{"formula": "tetragonal ScPO₄(110) grown on rhombohedral Ga₂O₃(011̄2)", "xc": "r2SCAN+rVV10", "work of separation [J/m^2]": 0.727, "shortest interfacial contact distance [Å]": 1.94, "interfacial dipole [eV]": 0.688}
{"formula": "hexagonal WC(101̄0) grown on orthorhombic BaPbO₃(121)", "xc": "r2SCAN+rVV10", "remark": "this method failed a lab check: work of separation", "work of separation [J/m^2]": 2.44}
{"formula": "orthorhombic Co₂Si(100) grown on hexagonal WC(101̄1)", "xc": "r2SCAN+rVV10", "work of separation [J/m^2]": 5.47, "shortest interfacial contact distance [Å]": 1.85, "work function difference (Co₂Si minus WC) [eV]": 0.276}
{"formula": "cubic PbSe(100) grown on tetragonal AgGaSe₂(101)", "xc": "r2SCAN+rVV10", "work of separation [J/m^2]": 0.411, "shortest interfacial contact distance [Å]": 2.73, "interfacial dipole [eV]": -0.528}
{"formula": "cubic Laves phase ScNi₂(111) grown on fcc Cu(111)", "xc": "r2SCAN+rVV10", "work of separation [J/m^2]": 3.93, "shortest interfacial contact distance [Å]": 2.45, "work function difference (ScNi₂ minus Cu) [eV]": -0.221}
{"formula": "α-Ta(110) grown on half-Heusler YPtSb(110)", "xc": "r2SCAN+rVV10", "remark": "this method failed a lab check: work of separation", "work of separation [J/m^2]": 3.39}
{"formula": "cubic InSb(111)A grown on antifluorite Li₂O(111)", "xc": "r2SCAN+rVV10", "work of separation [J/m^2]": 0.449, "shortest interfacial contact distance [Å]": 2.33, "interfacial dipole [eV]": 1.69}
{"formula": "tetragonal CaHCl(001) grown on hexagonal ZnO(112̄0)", "xc": "r2SCAN+rVV10", "work of separation [J/m^2]": 0.935, "shortest interfacial contact distance [Å]": 2.35, "interfacial dipole [eV]": 0.270}
{"formula": "I-4 BAsO4(100) on F-43m ZnS(110)", "xc": "r2SCAN+rVV10", "work of separation [J/m^2]": 0.344, "shortest interfacial contact distance [Å]": 2.03, "interfacial dipole [eV]": 0.674}
{"formula": "tetragonal FePt(101) grown on hexagonal Mo₂GaC(0001)", "xc": "r2SCAN+rVV10", "work of separation [J/m^2]": 4.79, "shortest interfacial contact distance [Å]": 2.55, "work function difference (FePt minus Mo₂GaC) [eV]": 0.0648}
{"formula": "cubic InP(110) grown on tetragonal AlInP₂(100) [zincblende (110)]", "xc": "r2SCAN+rVV10", "work of separation [J/m^2]": 2.00, "shortest interfacial contact distance [Å]": 2.36, "interfacial dipole [eV]": -0.181}
{"formula": "body-centered tetragonal In(001) grown on cubic MgAu(100), lattice match 4", "xc": "r2SCAN+rVV10", "work of separation [J/m^2]": 1.65, "shortest interfacial contact distance [Å]": 2.70, "work function difference (In minus MgAu) [eV]": -0.886}
{"formula": "tetragonal Sn(100) grown on tetragonal Ta₅Si₃(101)", "xc": "r2SCAN+rVV10", "work of separation [J/m^2]": 2.56, "shortest interfacial contact distance [Å]": 2.80, "work function difference (Sn minus Ta₅Si₃) [eV]": 0.231}
{"formula": "P21/c MoO2(10-1) on Immm Li2PdO2(001), fit 2", "xc": "r2SCAN+rVV10", "remark": "this method failed a lab check: work of separation", "work of separation [J/m^2]": 0.470}
{"formula": "orthorhombic Ir₃Si₄(100) grown on tetragonal MoSi₂(001)", "xc": "r2SCAN+rVV10", "work of separation [J/m^2]": 3.32, "shortest interfacial contact distance [Å]": 2.27, "work function difference (Ir₃Si₄ minus MoSi₂) [eV]": -0.175}
{"formula": "α-Zn₂SiO₄(213̄1) grown on rhombohedral Bi₂GeTe₄(0001)", "xc": "r2SCAN+rVV10", "work of separation [J/m^2]": 0.421, "shortest interfacial contact distance [Å]": 2.68, "interfacial dipole [eV]": 0.956}
{"formula": "tetragonal CdSiAs₂(110) grown on rhombohedral RbSmSe₂(101̄1)", "xc": "r2SCAN+rVV10", "work of separation [J/m^2]": 0.400, "shortest interfacial contact distance [Å]": 2.34, "interfacial dipole [eV]": 1.76}
{"formula": "L12 HfIr₃(100) grown on 413 MAX phase AlTi₄N₃(0001)", "xc": "r2SCAN+rVV10", "work of separation [J/m^2]": 6.42, "shortest interfacial contact distance [Å]": 2.39, "work function difference (HfIr₃ minus AlTi₄N₃) [eV]": 0.301}
{"formula": "cubic NbN(100) grown on cubic GaAs(110)", "xc": "r2SCAN+rVV10", "remark": "this method failed a lab check: work of separation", "work of separation [J/m^2]": 1.17}
{"formula": "Ia-3 Tm2O3(110) on Fm-3m CaF2(110)", "xc": "r2SCAN+rVV10", "work of separation [J/m^2]": 2.07, "shortest interfacial contact distance [Å]": 2.22, "interfacial dipole [eV]": 0.654}
{"formula": "Fm-3m TiN(100) on R-3m TlBiTe2(10-14)", "xc": "r2SCAN+rVV10", "remark": "this method failed a lab check: work of separation", "work of separation [J/m^2]": 0.753}
{"formula": "P63/mcm Zr5Ge3(0001) on R-3m GaGeTe(0001)", "xc": "r2SCAN+rVV10", "remark": "this method failed a lab check: work of separation", "work of separation [J/m^2]": 1.65}
{"formula": "P42/nmc ZrO2(001) on Fd-3m Y2Ti2O7(100)", "xc": "r2SCAN+rVV10", "work of separation [J/m^2]": 2.00, "shortest interfacial contact distance [Å]": 1.97, "interfacial dipole [eV]": 0.599}
{"formula": "trigonal ZrS₂(0001) grown on hexagonal MoTe₂(0001)", "xc": "r2SCAN+rVV10", "work of separation [J/m^2]": 0.372, "shortest interfacial contact distance [Å]": 3.71, "interfacial dipole [eV]": 0.792}
{"formula": "fcc Cu(111) grown on L12 NbRh₃(111), lattice match 4", "xc": "r2SCAN+rVV10", "work of separation [J/m^2]": 3.90, "shortest interfacial contact distance [Å]": 2.43, "work function difference (Cu minus NbRh₃) [eV]": -0.312}
{"formula": "TiO₂(112) [I4₁/amd] grown on cubic GaAs(110)", "xc": "r2SCAN+rVV10", "work of separation [J/m^2]": 0.479, "shortest interfacial contact distance [Å]": 1.86, "interfacial dipole [eV]": 0.147}
{"formula": "cubic LaPt₂(100) grown on rhombohedral Bi(0001)", "xc": "r2SCAN+rVV10", "work of separation [J/m^2]": 1.53, "shortest interfacial contact distance [Å]": 2.71, "work function difference (LaPt₂ minus Bi) [eV]": -1.72}
{"formula": "I-42m Cu2ZnGeSe4(001) on Cmcm BaZnOS(010)", "xc": "r2SCAN+rVV10", "work of separation [J/m^2]": 0.515, "shortest interfacial contact distance [Å]": 2.31, "interfacial dipole [eV]": 0.277}
{"formula": "D022 NbGa₃(101) grown on tetragonal CdSnAs₂(110)", "xc": "r2SCAN+rVV10", "remark": "this method failed a lab check: work of separation", "work of separation [J/m^2]": 1.72}
{"formula": "trigonal Ti₂O(0001) grown on hexagonal Ti(0001)", "xc": "r2SCAN+rVV10", "work of separation [J/m^2]": 4.91, "shortest interfacial contact distance [Å]": 2.14, "work function difference (Ti₂O minus Ti) [eV]": 0.680}
{"formula": "cubic Ar(100) grown on tetragonal ZnGeAs₂(100)", "xc": "r2SCAN+rVV10", "work of separation [J/m^2]": 0.0789, "shortest interfacial contact distance [Å]": 3.40, "interfacial dipole [eV]": -0.195}
{"formula": "Fm-3m Cu(100) on P42/mnm RuO2(110), fit 4", "xc": "r2SCAN+rVV10", "work of separation [J/m^2]": 2.13, "shortest interfacial contact distance [Å]": 1.88, "work function difference (Cu minus RuO₂) [eV]": -0.837}